| compound | space group | system | observed | theory | remark | result |
|---|---|---|---|---|---|---|
| VZnLiS4 | I-4, tetragonal | external pressure of 0.5 GPa | - | GGA-PBE | - | G_Hill 11.56 GPa; VRH-averaged elastic modulus E 30.05 GPa; C11 35.03 GPa; C12 12.83 GPa; C13 22.64 GPa |
| Hf2SrCaO6 | P4/mmm, tetragonal | - | - | SevenNet-0 (machine-learned potential) | - | G_Hill 90.16 GPa; VRH-averaged elastic modulus E 229.3 GPa; C11 341.8 GPa; C12 82.05 GPa; C13 79.78 GPa; C33 338.4 GPa |
| NiCuV6 | Pm-3, cubic | - | - | MACE-MPA-0 (machine-learned potential) | - | G_Hill 56.46 GPa; VRH-averaged elastic modulus E 148.6 GPa; C11 225.6 GPa; C12 88.87 GPa; C44 49.68 GPa; Poisson's ratio ν_H in the Hill approximation 0.316 |
| Zr2LaNaO6 | Cmmm, orthorhombic | - | - | GGA-PBE | - | G_Hill 86.82 GPa; VRH-averaged elastic modulus E 217.1 GPa; Poisson's ratio ν_H in the Hill approximation 0.250; isotropic aggregate V_P 7.027 km s⁻¹; v_t (polycrystal) 4.056 km s⁻¹; Debye temperature from elastic constants 558.2 K |
| niobium monoarsenide (NbAs) | I41md, tetragonal | - | - | GGA-PBEsol | - | G_Hill 91.76 GPa; VRH-averaged elastic modulus E 234.8 GPa; C11 289.7 GPa; C12 155.7 GPa; C13 124.2 GPa; C33 231.3 GPa |
| CuThRbS3 | Cmcm, orthorhombic | - | - | GGA-PBEsol | - | G_Hill 17.62 GPa; VRH-averaged elastic modulus E 45.15 GPa; Poisson's ratio ν_H in the Hill approximation 0.282; isotropic aggregate V_P 3.342 km s⁻¹; v_t (polycrystal) 1.843 km s⁻¹ |
| AlScIn2N4 | Cm, monoclinic | - | - | GGA-PBE | - | G_Hill 58.30 GPa; VRH-averaged elastic modulus E 153.6 GPa; Poisson's ratio ν_H in the Hill approximation 0.317; isotropic aggregate V_P 6.460 km s⁻¹; v_t (polycrystal) 3.343 km s⁻¹ |
| TiZrSiGe | Pm, monoclinic | - | - | PET-MAD-S 1.6 (machine-learned potential) | - | G_Hill 80.74 GPa; VRH-averaged elastic modulus E 199.5 GPa |
| PbBaO2S | P4/mmm, tetragonal | - | - | MACE-MPA-0 (machine-learned potential) | - | G_Hill 27.34 GPa; VRH-averaged elastic modulus E 69.09 GPa; C11 94.15 GPa; C12 50.34 GPa; C13 14.67 GPa; C33 95.10 GPa |
| Mg2LaPd9 | R-3m | - | - | PET-OMat-S (machine-learned potential) | - | G_Hill 28.91 GPa; VRH-averaged elastic modulus E 80.20 GPa; C11 174.7 GPa; C12 99.84 GPa; C13 78.86 GPa; C33 199.0 GPa |
| 3R graphite (carbon) | - | C2/m before relaxation | C (diamond, Fd-3m): shear modulus 533.4 GPa, Young's modulus 1200 GPa (298 K), Poisson's ratio 0.069 (CVD diamond) | optB88-vdW | - | G_Hill 118.1 GPa; VRH-averaged elastic modulus E 286.4 GPa; ΔE relative to P63/mmc -0.09 meV per atom; Poisson's ratio ν_H in the Hill approximation 0.212 |
| PtZrSe4 | P2/m, monoclinic | - | - | PBE+D3(BJ) | doubtful | G_Hill 22.88 GPa; VRH-averaged elastic modulus E 57.83 GPa; Poisson's ratio ν_H in the Hill approximation 0.264 |
| Cd2PbSSe2 | P-3m1, trigonal | - | - | PET-MAD-S 1.6 (machine-learned potential) | - | G_Hill 26.13 GPa; VRH-averaged elastic modulus E 68.83 GPa; C11 93.91 GPa; C12 46.71 GPa; C13 46.66 GPa; C33 96.89 GPa |
| CdZn4O5 | I-4m2 | - | - | PET-OMat-S (machine-learned potential) | - | G_Hill 35.34 GPa; VRH-averaged elastic modulus E 96.51 GPa; C11 183.5 GPa; C12 66.37 GPa; C13 107.0 GPa; C33 149.4 GPa |
| MoTiN | I-4m2, tetragonal | - | - | PET-MAD-S 1.6 (machine-learned potential) | - | G_Hill 112.9 GPa; VRH-averaged elastic modulus E 292.1 GPa; C11 485.8 GPa; C12 139.1 GPa; C13 175.1 GPa; C33 256.8 GPa |
| cubic barium metastannate | - | in the unit cell of PbSnO3 | unstrained BaSnO3 (cubic, Pm-3m): shear modulus 99.9 GPa (ceramic, 298 K, about 95% dense), Young's modulus 244 GPa (ceramic) | PET-OMAD-S (machine-learned potential) | - | G_Hill 105.8 GPa; VRH-averaged elastic modulus E 264.9 GPa; C11 330.5 GPa; C12 101.5 GPa; C44 100.4 GPa |
| W7Ta | P2/m, monoclinic | - | - | GFN1-xTB (tight binding) | - | G_Hill 153.7 GPa; VRH-averaged elastic modulus E 396.1 GPa; Poisson's ratio ν_H in the Hill approximation 0.289; isotropic aggregate V_P 5.330 km s⁻¹; v_t (polycrystal) 2.905 km s⁻¹; Debye temperature from elastic constants 377.2 K |
| Mg2GeSiN4 | Pc, monoclinic | - | - | SevenNet-0 (machine-learned potential) | - | G_Hill 83.32 GPa; VRH-averaged elastic modulus E 212.9 GPa; Poisson's ratio ν_H in the Hill approximation 0.277; isotropic aggregate V_P 8.522 km s⁻¹; v_t (polycrystal) 4.730 km s⁻¹; Debye temperature from elastic constants 696.0 K |
| Ni3Pd2PtCo2 | Pmm2, orthorhombic | - | - | PET-OMat-S (machine-learned potential) | - | G_Hill 84.24 GPa; VRH-averaged elastic modulus E 217.2 GPa; Poisson's ratio ν_H in the Hill approximation 0.289; isotropic aggregate V_P 4.973 km s⁻¹; v_t (polycrystal) 2.708 km s⁻¹; Debye temperature from elastic constants 385.6 K |
| Au2InAl3 | Fmm2 | - | - | MACE-MPA-0 (machine-learned potential) | - | G_Hill 16.64 GPa; VRH-averaged elastic modulus E 46.85 GPa |
| RuSi | F-43m | - | - | r²SCAN | doubtful: the cell is unstable against strain in DFT | G_Hill 4.80 GPa; VRH-averaged elastic modulus E 14.23 GPa |
| GeAl2HfO6 | P4/mmm, tetragonal | - | - | MACE-MPA-0 (machine-learned potential) | - | G_Hill 104.2 GPa; VRH-averaged elastic modulus E 268.1 GPa; C11 330.8 GPa; C12 158.2 GPa; C13 132.4 GPa; C33 379.0 GPa |
| CdNaSb | P4/nmm, tetragonal | - | - | GGA-PBEsol | - | G_Hill 12.55 GPa; VRH-averaged elastic modulus E 33.13 GPa; C11 68.42 GPa; C12 9.90 GPa; C13 17.61 GPa |
| CrV2O6 | I-42m, tetragonal | - | - | MACE-MPA-0 (machine-learned potential) | - | G_Hill 29.60 GPa; VRH-averaged elastic modulus E 83.12 GPa; C11 165.8 GPa; C12 146.2 GPa; C13 104.9 GPa; C33 260.2 GPa |
| Cd3Zn3SSe5 | P3m1 | - | - | Stillinger-Weber (force field) | - | G_Hill 32.42 GPa; VRH-averaged elastic modulus E 82.96 GPa; C11 114.7 GPa; C12 43.10 GPa; C13 36.19 GPa; C33 105.6 GPa |
| Ti2N2IBr | Pmm2, orthorhombic | - | - | PBE+D3(BJ) | doubtful | G_Hill 33.17 GPa; VRH-averaged elastic modulus E 80.42 GPa; Poisson's ratio ν_H in the Hill approximation 0.212 |
| CoIrGe | P63/mmc, hexagonal | - | - | MACE-MPA-0 (machine-learned potential) | - | G_Hill 74.50 GPa; VRH-averaged elastic modulus E 204.9 GPa; C11 378.2 GPa; C12 251.8 GPa; C13 186.9 GPa; C33 452.2 GPa |
| Ta2AgCu3 | P3m1 | - | - | SevenNet-0 (machine-learned potential) | - | G_Hill 23.27 GPa; VRH-averaged elastic modulus E 65.94 GPa; C11 177.5 GPa; C12 162.9 GPa; C13 79.30 GPa; C33 196.7 GPa |
| zirconium orthogermanate (ZrGeO4) | P4/nbm, tetragonal | - | - | GGA-PBE | - | G_Hill 73.76 GPa; VRH-averaged elastic modulus E 198.5 GPa; Poisson's ratio ν_H in the Hill approximation 0.346; isotropic aggregate V_P 7.254 km s⁻¹; v_t (polycrystal) 3.521 km s⁻¹ |
| cubic indium mononitride | - | - | - | PET-OMat-S+D3(BJ) (machine-learned potential) | - | G_Hill 54.54 GPa; VRH-averaged elastic modulus E 143.0 GPa; C11 167.3 GPa; C12 105.7 GPa; C44 79.90 GPa; Poisson's ratio ν_H in the Hill approximation 0.311 |
| In2AlSb3 | I-4m2 | - | - | PET-OMat-S (machine-learned potential) | - | G_Hill 20.26 GPa; VRH-averaged elastic modulus E 51.96 GPa; C11 70.90 GPa; C12 17.40 GPa; C13 31.18 GPa; C33 56.91 GPa |
| GaAlN2 | P3m1 | - | - | r²SCAN | - | G_Hill 122.4 GPa; VRH-averaged elastic modulus E 306.2 GPa; ΔE relative to Pmn21 3.41 meV per atom; Poisson's ratio ν_H in the Hill approximation 0.251; Vickers hardness (empirical model) 18.49 GPa |